First-principles data

- monoclinic Ca₃Sr₅N₄Se in Cm: r2SCAN volume per atom 25.6 Å³ per atom
- rhombohedral AlGa₃P₂As₂ in R3m: HSE06 calculated Eg 1.95 eV
- monoclinic CdSiGeO₅ in C2/c: LDA (remark: doubtful: it includes the strain energy of another functional's geometry) ΔHf -2.17 eV atom⁻¹
- tetragonal Zn₆S₃Se₂Te in P4̄m2: PBEsol polycrystalline shear modulus in the Voigt-Reuss-Hill approximation 30.13 GPa, Young's modulus E in the Hill approximation 78.76 GPa, c11 118.0 GPa, c12 32.07 GPa, c13 55.10 GPa
- tetragonal WLiRbO₄ in I4̄: DD-PBE0 calculated Eg 8.72 eV
- Sr2OI2 in Ibam, +2% biaxial strain in the (100) plane, other dimensions held: r²SCAN+D4 static dielectric constant κ 11.2
- In3Al2AsSb4 in R3m: BEEF-vdW (remark: without LO-TO splitting) highest phonon wavenumber at q = 0 (without LO–TO splitting) 334 1/cm
- orthorhombic WTiSi₂O₈ in Imm2: r2SCAN (remark: doubtful: two programs disagree under PBEsol) magnetic moment per atom 0.17 μB/atom
- Rb2CdF4 in I4/mmm, +1.6% biaxial strain in the (001) plane, other dimensions held: LDA energy relative to the unstrained structure 3.558 meV/atom, mean in-plane stress (negative in compression) 1.955 GPa
- trigonal ZrNaRbF₆ in P312: PBEsol (remark: without LO-TO splitting) highest phonon wavenumber at q = 0 (without LO–TO splitting) 563 1/cm
- hexagonal Ni₅Pt in P6̄m2, on the lattice of CoNi5: WC calculated Eg 0.00 eV
- tetragonal InHfMg₂ in P4/mmm: r2SCAN ρλ perpendicular to the c-axis 17.94 10⁻¹⁶ Ω m², product of resistivity and electron mean free path along the c direction 17.32 10⁻¹⁶ Ω m²
- orthorhombic AlCuPt in Ama2: PET-MAD-S 1.6 (machine-learned potential) volume per atom 13.6 Å³ per atom
- chalcostibite CuSbS₂ in Pnma, +1% uniaxial strain along [001]: DD-RSH-CAM calculated Eg 1.72 eV [lab value: unstrained CuSbS2 (Pnma): band gap 1.5 eV (approximate)]
- Sr2LiSi in Amm2: r2SCAN ΔHf -0.24 eV atom⁻¹
- trigonal Pb₃SnCGe₃ in P3m1: HISS+SOC calculated Eg 0.00 eV
- tetragonal AlZn₂AuTe₄ in I4̄2m: r2SCAN (remark: doubtful: two programs disagree under PBEsol) mean electronic dielectric constant ε∞ 8.978, orientationally averaged refractive index in the long-wavelength limit 2.996
- hexagonal SnInAu in P6₃mc: LDA calculated Eg 0.00 eV
- rhombohedral Hg₇S₅Te₂ in R3m: HSE06 ΔHf -0.22 eV atom⁻¹
- hexagonal Mg₃BN₃ in P6₃/mmc, at 12 GPa: HSE06 volume change -8.698 %
- tetragonal ordered Ti₀.₅Hf₀.₅O₂ in I4₁/a: DD-r²SCANH calculated Eg^dir 5.693 eV
- trigonal MgCd₅S₄Se₂ in P3̄m1: HSE06 calculated Eg 0.69 eV
- In4Si3GeO14 in Pm: r2SCAN ΔHf -2.26 eV atom⁻¹
- orthorhombic SnO₂ in Fddd: r2SCAN compression modulus 165 GPa [lab value: SnO2 (P42/mnm): bulk modulus 203 GPa (polycrystal, 293 K, adiabatic)]